Computed values

Calculations on isolated Hf adatom on an unsupported 1T-SnS2 monolayer with rev-vdW-DF2 (remark: depends on the cell's size; a carrier spreads over the cell; the same atoms are lower as another defect; not checked against measurements) yield a binding energy of the free neutral atom to the sheet (positive if bound) of 7.18 eV.
Calculations on isolated H adatom on an unsupported 1T-ZrS2 monolayer with r2SCAN+rVV10 (remark: depends on the cell's size; not checked against measurements) yield a binding energy of the free neutral atom to the sheet (positive if bound) of 1.58 eV.
Calculations on an adatom of H on free-standing monolayer GaSe with rev-vdW-DF2 (remark: the same atoms are lower as another defect; not checked against measurements) yield a binding energy of the free neutral atom to the sheet (positive if bound) of 0.61 eV.
Calculations on isolated titanium adatom on an unsupported 2H-WTe2 monolayer with HSE (remark: the same atoms are lower as another defect; not checked against measurements) yield a binding energy of the free neutral atom to the sheet (positive if bound) of 1.80 eV.
With rev-vdW-DF2, we obtain for an adatom of O on free-standing monolayer 2H-WSe2 (remark: the same atoms are lower as another defect; not checked against measurements) a binding energy of the free neutral atom to the sheet (positive if bound) of 2.72 eV.
With HSE, we obtain for an adatom of Na on free-standing monolayer 2H-MoS2 (remark: depends on the cell's size; not checked against measurements) a binding energy of the free neutral atom to the sheet (positive if bound) of 1.24 eV.
With rev-vdW-DF2, we obtain for isolated tungsten adatom on an unsupported 2H-MoSe2 monolayer (remark: the same atoms are lower as another defect; not checked against measurements) a binding energy of the free neutral atom to the sheet (positive if bound) of 3.11 eV.
With r2SCAN+rVV10, we obtain for Al adatom on a freestanding h-BN monolayer (remark: not checked against measurements) a binding energy of the free neutral atom to the sheet (positive if bound) of 0.30 eV.
With HSE, we obtain for isolated boron adatom on an unsupported 2H-WS2 monolayer (remark: the same atoms are lower as another defect; not checked against measurements) a binding energy of the free neutral atom to the sheet (positive if bound) of 1.95 eV.
With HSE, we obtain for interstitial S inside the layer of free-standing Janus 2H-MoSSe monolayer (remark: the same atoms are lower as another defect; not checked against measurements) a binding energy of the free neutral atom to the sheet (positive if bound) of -2.35 eV.
With rev-vdW-DF2, we obtain for a single Pd atom adsorbed on free-standing pentagonal PdS2 monolayer (remark: not checked against measurements) a binding energy of the free neutral atom to the sheet (positive if bound) of 2.43 eV.
Calculations on isolated Sb adatom on an unsupported 1T-HfSe2 monolayer with r2SCAN+rVV10 (remark: not checked against measurements) yield a binding energy of the free neutral atom to the sheet (positive if bound) of 0.53 eV.
With r2SCAN+rVV10, we obtain for isolated Au adatom on an unsupported 1T-PtSe2 monolayer (remark: not checked against measurements) a binding energy of the free neutral atom to the sheet (positive if bound) of 1.57 eV.
Calculations on an adatom of Mo on free-standing monolayer 1T-PtS2 with rev-vdW-DF2 (remark: the same atoms are lower as another defect; not checked against measurements) yield a binding energy of the free neutral atom to the sheet (positive if bound) of 3.81 eV.
With HSE, we obtain for In adatom on free-standing monolayer phosphorene (remark: depends on the cell's size; not checked against measurements) a binding energy of the free neutral atom to the sheet (positive if bound) of 1.28 eV.
With rev-vdW-DF2, we obtain for freestanding monolayer β-antimonene with one adsorbed O atom (remark: depends on the cell's size; not checked against measurements) a binding energy of the free neutral atom to the sheet (positive if bound) of 4.56 eV.